LiCeYS4 in Imma, orthorhombic was studied in r²SCAN+rVV10, where its distance to the next valence band equals 0.03 eV. Within r2SCAN, CsSO3Cl in P21/c, monoclinic is found to have a distance to the next valence band of 0.00 eV. Within r2SCAN, SrZrV2O8 in P-3m1, trigonal is found to have a distance to the next valence band of 0.12 eV. ordered Ag2Se0.5S0.5 in P4mm, tetragonal was studied in r2SCAN, where its distance to the next valence band equals 0.00 eV. Within r²SCAN+rVV10, KCdScCl6 in P-31c, trigonal is found to have a distance to the next valence band of 0.00 eV. ordered Cs0.375Rb0.5K0.125Cl in R-3m, rhombohedral was studied in r²SCAN+rVV10, where its distance to the next valence band equals 0.00 eV. Within r²SCAN+rVV10, C15H15FN2O3 in P-1, triclinic is found to have a distance to the next valence band of 0.01 eV. stannite-type Cu2ZnSiS4 was studied in r2SCAN, where its distance to the next valence band equals 0.00 eV.